Calculated properties

Mo3 S5 Se3 Sn1 (space group P3m1), neutral missing sulfur atom (v_S) (site 4 of 5), 36-atom supercell, elemental reference states | LDA (remark: doubtful: it includes the strain energy of another functional's geometry) | formation energy -0.86 eV
Al6 Sr5 (space group P-6m2), neutral missing strontium atom (v_Sr) (16-fold site), in the aluminum-rich limit, using a cell of 33 atoms | WC (remark: doubtful: it includes the strain energy of another functional's geometry) | formation energy 1.03 eV
Ba1 Ni2 O7 Sn2 (space group I4/mmm), neutral missing oxygen atom (v_O) (6-fold site), 24-atom supercell, elemental reference states | HSE06 (remark: not the ground state; doubtful: it includes the strain energy of another functional's geometry) | formation energy 4.30 eV
Cu1 O4 Rh2 (space group Fd-3m), neutral missing rhodium atom (v_Rh), 28-atom supercell, elemental reference states | r2SCAN+D3(BJ) | formation energy 1.94 eV
Nb1 Zr2 (space group P4/nmm), neutral missing niobium atom (v_Nb), in the niobium-rich limit, using a cell of 24 atoms | SG4 (remark: doubtful: it includes the strain energy of another functional's geometry) | formation energy 2.38 eV
MgLaPd2Zn (space group I-4m2), neutral Zn-on-Pd antisite, 25-atom cell, from the pure elements | PBEsol | formation energy 0.97 eV
Ca1 Ge1 Ir2 Ti1 (space group I-4m2), neutral missing iridium atom (v_Ir), 25-atom supercell, elemental reference states | optB88-vdW (remark: doubtful: it includes the strain energy of another functional's geometry) | formation energy 2.21 eV
InGa5As6 (space group P-4m2), neutral Ga vacancy (site 3 of 3), 24-atom cell, from the pure elements | HSE06 (remark: doubtful: it includes the strain energy of another functional's geometry) | formation energy 4.11 eV
Ni1 Sb4 Sn1 Ti10 (space group C2), neutral titanium-on-antimony antisite defect (Ti_Sb), 32-atom supercell, elemental reference states | optPBE-vdW (remark: doubtful: it includes the strain energy of another functional's geometry) | formation energy 1.78 eV
Al1 In1 Sb2 (space group R3m), neutral indium-on-aluminum antisite defect (In_Al) (site 1 of 2), 32-atom supercell, elemental reference states | r²SCAN | formation energy 0.01 eV
Fe1 Ga1 Mn1 Ru1 (space group R3m), neutral iron-on-gallium antisite defect (Fe_Ga), 32-atom supercell, elemental reference states | BEEF-vdW (remark: doubtful: it includes the strain energy of another functional's geometry) | formation energy 1.19 eV
CaY2SnN (space group P4/mmm), neutral Ca-on-Y antisite, 30-atom cell, from the pure elements | r2SCAN+D3(BJ) | formation energy 0.02 eV
Al3 In2 Sb5 (space group I-4m2), neutral aluminum-on-antimony antisite defect (Al_Sb) (site 1 of 3), 30-atom supercell, elemental reference states | MACE-MPA-0 (machine-learned potential) | formation energy 1.68 eV
Ti3VPdSi3 (space group Pm), neutral Pd vacancy, 32-atom cell, from the pure elements | HSE06 (remark: doubtful: it includes the strain energy of another functional's geometry) | formation energy 1.74 eV
Sc2MnS4 (space group Fd-3m), neutral Sc vacancy, 28-atom cell, from the pure elements | r²SCAN (remark: not the ground state) | formation energy 8.59 eV
Au2 Pd5 Sb1 (space group C2/m), neutral interstitial oxygen atom (O_i), 32-atom supercell, elemental reference states | PBEsol | formation energy 0.94 eV